With r²SCAN, we obtain for a Rh2Bi5O12(20-1) slab in C2/m, no. 12 a WF of 3.87 eV.
With r²SCAN, we obtain for InMgHo in P-62m, no. 189 a bulk modulus B_0 of 60 GPa.
With r²SCAN, we obtain for Al3PtZr2 in R-3m, no. 166 a site magnetic moment (max.) of 0.33 μB, a net magnetization of 0.00 T, an absolute spin polarisation at the Fermi level of 0.00 % and an energy advantage of parallel spin alignment over the best alternative arrangement of -10 meV per magnetic atom.
Calculations on CdIn2S4 in Fd-3m with r2SCAN+rVV10 yield a lattice thermal conductivity along the most conductive direction at 300 K (BTE, r2SCAN) of 6.14 W/(m K).
With r²SCAN, we obtain for a Ti6ZnN4(0001) slab in P63/mmc, no. 194 a specific surface energy of 1.88 J/m^2.
With r²SCAN, we obtain for Cu2MgIn2S5 in C2221 a modulus of rigidity (G) of 25 GPa and a modulus of elasticity in tension of 68 GPa.
With r2SCAN+rVV10, we obtain for a C8N2F4(010) slab in P212121, no. 19 a specific surface energy of 0.13 J/m^2.
Calculations on Ni2Y5Sb in I4/mcm, no. 140 with r²SCAN yield a magnetic moment per atom of 0.00 μB/atom.
With r2SCAN+rVV10, we obtain for Mg3SeS2 in Immm, no. 71 a theoretical Kane energy E_P of the lowest direct interband transition of 0.17 eV.
Calculations on Zn2HgMg2Se5 in I-4m2, no. 119 with Boltzmann equation in r2SCAN yield a r2SCAN BTE coherent share of κ_lat at 300 K of 4.31 %, a ratio of maximum to minimum directional lattice thermal conductivity at 300 K from the Boltzmann transport equation with the r2SCAN functional of 2.59, a lattice thermal conductivity along the least conductive direction at 300 K (BTE, r2SCAN) of 1.31 W/(m K), a r2SCAN Boltzmann-equation mean phonon linewidth relative to frequency at 300 K of 2.34 % and an isotropic average of the lattice thermal conductivity at 300 K at the r2SCAN level of 2.7 W/(m K).
With rev-vdW-DF2, we obtain for Ag5Pd3 in R-3m, no. 166 a magnetic moment per atom of 0.00 μB/atom.
With PBEsol, with HSE06's band energies, we obtain for AlInAg2Se4 in I-4, no. 82 a product of the electron mobility and the 3/2 power of the relative DOS effective mass of 45 cm² V⁻¹ s⁻¹ and a μ_e ∥ c in a uniaxial crystal of 850 cm² V⁻¹ s⁻¹.
Calculations on Mg3Te2Se in R-3m, no. 166 with HSE06 yield a theoretical minimum vertical gap between the valence and conduction bands of 2.36 eV.
Calculations on WLu2O6 in P2/c, no. 13 with AMSET without the carriers' screening of phonons (r2SCAN's bands fitted to HSE06's, with spin-orbit coupling) yield a relative contribution of polar optical phonons to electron scattering in the pure crystal at 900 K of 98 %, an AMSET peak σS² along the most favourable axis divided by σS² along the least favourable axis at equal n-type doping and 900 K of 2.3, an AMSET-calculated best-axis power factor (PF) at 900 K, maximized over electron concentration of 1.0 μW/(cm K²), an electrical conductivity at an electron concentration of 10¹⁹ cm⁻³ and 900 K (AMSET) of 0.00 S/cm and a μ_n from AMSET at 900 K and 10¹⁹ electrons/cm³ of 0.0 cm² V⁻¹ s⁻¹.
Calculations on H3O2 in C2/c with HSE06 with spin-orbit coupling yield a HSE06 VBM valley splitting of 0.000 meV, a Rashba character of the spin texture around the conduction band minimum in HSE06 of 0.00 % and a proportion of Rashba-type spin texture at the VB edge calculated with HSE06 of 0.00 %.
With r²SCAN, we obtain for half-Heusler MnCoTe a site magnetic moment (max.) of 3.75 μB, a net magnetization of 0.93 T, an absolute spin polarisation at the Fermi level of 100 % and an energy advantage of parallel spin alignment over the best alternative arrangement of 34 meV per magnetic atom.
Calculations on Rb3BP2 in C2/c, no. 15 with Boltzmann equation in r2SCAN yield a r2SCAN BTE coherent share of κ_lat at 300 K of 23.13 %, a ratio of maximum to minimum directional lattice thermal conductivity at 300 K from the Boltzmann transport equation with the r2SCAN functional of 1.63, a lattice thermal conductivity along the least conductive direction at 300 K (BTE, r2SCAN) of 0.47 W/(m K), a r2SCAN Boltzmann-equation mean phonon linewidth relative to frequency at 300 K of 6.96 % and an isotropic average of the lattice thermal conductivity at 300 K at the r2SCAN level of 0.608 W/(m K).
With r²SCAN, we obtain for C36 Ni2Mg a modulus of rigidity (G) of 68 GPa and a modulus of elasticity in tension of 176 GPa.
With r²SCAN, we obtain for BaCu3As2 in C2/m a density of 6.83 g/cm³, an energy above the convex hull of competing phases of 5 meV per atom, a cohesive energy of the solid of 3.76 eV atom⁻¹ and a DOS(E_F) of 0.33 per eV per atom.
With AMSET without the carriers' screening of phonons (r2SCAN's bands fitted to HSE06's, with spin-orbit coupling), we obtain for Sn7SiO16 in Immm, no. 71 a μ_e (AMSET, 900 K) of 22 cm² V⁻¹ s⁻¹, an AMSET-calculated power factor (PF) at 900 K, maximised over electron concentration of 2.5 μW/(cm K²), a S (AMSET, n_e = 10¹⁹ cm⁻³, T = 900 K) of -243 μV K⁻¹, a ZT at optimal n-type doping (T = 900 K, assumed κ_L) of 0.19, an AMSET electron mobility along the second-best axis at 900 K of 20 cm² V⁻¹ s⁻¹ and a polar optical phonon scattering rate of electrons in the pure crystal at 900 K of 297.9 per ps.
With r²SCAN, we obtain for Zn4InGaO7 in P63/mmc a frequency of the softest of the zone-centre optic and cell-doubling modes calculated with r2SCAN of 14 cm-1.
With r²SCAN, we obtain for V8GaC4 in C2/m a ħω_p (r²SCAN) of 2.39 eV, a r2SCAN resistivity of a square wire of width 8 nm at 300 K of 76.9 μΩ-cm, a r2SCAN electron-phonon resistivity at 77 K in the Ziman approximation of 8.98 μΩ-cm, a τ_Drude (300 K, r2SCAN) of 8.5 fs, a temperature coefficient of resistivity (TCR) due to electron-phonon scattering at 300 K, calculated with r2SCAN of 0.416 % per K and a ρ_max/ρ_min over crystal directions of 2.37.
With r2SCAN, Reuss's bound at 300 K, we obtain for CuSb in P63/mmc, no. 194 a bulk modulus (Reuss bound) at 300 K calculated with r²SCAN of 86.3 GPa.
With r²SCAN, we obtain for Ga2Au5Ag4 in Pbam, no. 55 a ΔE_f of -0.10 eV atom⁻¹.